{"compound": "LiMg2In", "space_group": "Cmcm", "method": "r2SCAN", "net magnetic moment μ [μB per atom]": 0.00}
{"compound": "Ta2NbCl7", "space_group": "I4/mmm", "method": "r2SCAN+rVV10", "net magnetic moment μ [μB per atom]": 0.00}
{"compound": "FeCo3", "space_group": "P4/mmm", "method": "r2SCAN", "net magnetic moment μ [μB per atom]": 2.14}
{"compound": "RbNaFeO(PO4)", "space_group": "P21/m", "method": "r2SCAN", "net magnetic moment μ [μB per atom]": 0.00}
{"compound": "LiTl3Br6", "space_group": "P-3m1", "method": "r2SCAN+rVV10", "net magnetic moment μ [μB per atom]": 0.00}
{"compound": "Na3Sr(SO4)2F", "space_group": "Fmm2", "method": "PBEsol", "net magnetic moment μ [μB per atom]": 0.00}
{"compound": "Mg2Ti2NbN5", "space_group": "Pnma", "method": "r2SCAN", "net magnetic moment μ [μB per atom]": 0.00}
{"compound": "tetragonal Mn2NiGa", "method": "r2SCAN", "net magnetic moment μ [μB per atom]": 0.15}
{"compound": "MgZrBi", "space_group": "P4/nmm", "method": "PBE", "net magnetic moment μ [μB per atom]": 0.00}
{"compound": "HfHg", "space_group": "Imma", "method": "r2SCAN", "net magnetic moment μ [μB per atom]": 0.00}
{"compound": "CaCdB2O5", "space_group": "Pc", "method": "r2SCAN", "net magnetic moment μ [μB per atom]": 0.00}
{"compound": "K2LaIrO6", "space_group": "Fm-3m", "method": "r2SCAN", "net magnetic moment μ [μB per atom]": 0.00}